Simulation summary

Be4CdZn3Te8 (space group P3m1) | HLE16 | electron effective mass: 0.26 m₀
trigonal F6 In1 Na1 Ti1 (space group P312, no. 149) | MS-B86bl (remark: doubtful) | electron effective mass: 6.76 m₀
monoclinic Ga1 N4 Sc1 Y2 (space group Cm, no. 8) | GGA-PBEsol | electron effective mass: 0.30 m₀
tetragonal Ag1 La1 O1 Se1 (space group P4/nmm, no. 129) | rMS-RPBEl | electron effective mass: 0.27 m₀
orthorhombic S3 Se1 Te1 Zn5 (space group Imm2, no. 44) | HSE06 hybrid DFT | electron effective mass: 0.17 m₀
triclinic Bi3 P4 S4 Sb1 (space group P1, no. 1) | optB88-vdW | electron effective mass: 0.23 m₀
K2CsNbO4 (space group I-4) | GGA-PBEsol | electron effective mass: 0.58 m₀
tetragonal Cd1 S1 Te2 Zn2 (space group I-4m2, no. 119) | AM05 | electron effective mass: 0.08 m₀
monoclinic Br2 Cd1 O2 Sr2 (space group C2/m, no. 12) | DFT-LDA | electron effective mass: 0.35 m₀
BeAg2GeSe4 (space group I-4) | r²SCAN+rVV10 | electron effective mass: 0.14 m₀
orthorhombic In1 Mg1 N1 O1 (space group Pmc21, no. 26) | r2SCAN meta-GGA | electron effective mass: 0.18 m₀
rhombohedral Cl1 Li1 Mg1 Se1 (space group R3m, no. 160) | GGA-PBEsol | electron effective mass: 0.28 m₀